Computed values

## pristine (110) facet of rutile-type TiO₂, C atom (in CH3; bonded to 3 H, and to Ti of the surface) of the adsorbed product of the step AlMe3 → AlMe2* + Me*, coverage 0.87 × 10¹⁴ cm⁻²
HSE06 ΔSCF on r2SCAN+rVV10 geometries results
remark: not checked against measurements; the product may have lower forms
C 1s XPS chemical shift vs. gas-phase Al(CH3)3 (its C bonded to 3 H and Al): -0.98 eV

## cyclo-C(CH₃)CH₂CH₂CH₂CH adsorbed on the Hf/N-terminated HfN(100) surface
rev-vdW-DF2 results
remark: this method missed its lab check on binding energies
ΔG of adsorption at 200 °C and a pressure of 10 Pa, harmonic adsorbate model: 0.28 eV
ΔG of adsorption at 300 °C and a pressure of 10 Pa, harmonic adsorbate model: 0.56 eV
ΔG of adsorption at 400 °C and a pressure of 10 Pa, harmonic adsorbate model: 0.84 eV

## a-InGaZnO (In:Ga:Zn = 2:1:1), Ga atom (with a share of the trapped electrons; neighbours O at 1.87, 1.95 and 1.96 Å; nearest metal In at 2.66 Å; 1.62 Å from the defect) at an O vacancy with one H 2.3 Å away (charge -1; as H on metal; the missing O was bonded to 1 In, 1 Ga and 1 Zn; the metals nearest to the vacant site are Ga at 1.6 Å, In at 1.8 Å, Zn at 2.6 Å, Zn at 2.9 Å and Ga at 3.4 Å)
r2SCAN results
remark: not checked against measurements; a learned potential made the glass; metals trap two of the electrons, and in HSE06 such forms are almost never as stable as charge +1; without the cell's charged background, about 0.2 eV higher per unit of positive charge; with the core hole its sign may differ
Ga 1s BE shift (initial state only) vs. mean Ga BE of the defect-free film: 0.05 eV
initial-state Ga 1s core-level shift (CLS) from the same atom's binding energy in the pristine structure: 0.09 eV

## non-crystalline In-Zn oxide of metal composition In:Zn = 5:1, Zn atom (bonded to 4 O; 3.96 Å from the defect) at an O vacancy holding two H (charge 0; as two H on metals; the missing O was bonded to 3 In; nearest metals In at 2.0 Å, In at 2.3 Å, In at 2.5 Å, Zn at 2.9 Å and In at 3.4 Å)
HSE06 on r2SCAN geometries results
remark: such values missed their lab check; a learned potential made the glass
⁶⁷Zn NQCC (C_Q): 21.6 MHz

## 2H-aluminium nitride, pair made of Zn on the Al site and Mg on the Al site, charge -1, spin 1/2, about Cs symmetry, nucleus: N with 3 Al at 1.85 to 1.88 Å and 1 Zn at 1.99 Å, 3.2 Å from the atom with the most spin, mean of 2 alike
DD-PBE0 on HSE06 geometries results
a_iso(¹⁴N): 3.93 MHz
¹⁴N dipolar HFCC A_dip (A∥ = A_iso + 2A_dip): 3.59 MHz
¹⁴N quadrupole coupling constant e²qQ/h: 0.97 MHz
site spin magnetisation (Voronoi-cell integration): 0.067 electrons

## α-cristobalite SiO₂(101) surface with 4.9 single silanol groups per nm², band of the O-H stretch of hydrogen-bonded OH bonded to Si (one mode per cell) at the reacting site after the step B-O-H* + HfCl4 → B-O-HfCl3* + HCl (earlier: BCl3 binds at O-H and loses Cl as HCl, then H2O replaces the grafted group's Cl with OH, releasing HCl (twice)), supercell cross-section 1.6 nm²
r2SCAN+rVV10 results
remark: such values missed their lab check in r2SCAN+rVV10; the product may have lower forms
harm. freq.: 3373 cm^-1
ω_harm (D in place of H): 2463 cm^-1

## amorphous Ru₅₀Zr₅₀ with one Ru atom replaced by Pd, mean of the per-site values
PBEsol on r2SCAN geometries results
remark: not checked against measurements; a learned potential made the glass
substitution energy relative to bulk Pd and bulk Ru: -0.70 eV

## Al_5 cluster supported on a MoTe₂ monolayer, lowest-energy structure found, unreacted with the surface
rev-vdW-DF2 results
remark: the same calculation in r2SCAN+rVV10 missed its lab check
cluster binding energy per atom vs. separated adatoms on the surface (positive = bound): 0.73 eV
dissociation energy for loss of one atom as an isolated adatom: 0.87 eV
E/atom above the bulk metal: 1.29 eV
binding energy per atom relative to free atoms (positive = bound): 2.06 eV
ΔE of fission into supported clusters of size 3 and 2: 1.92 eV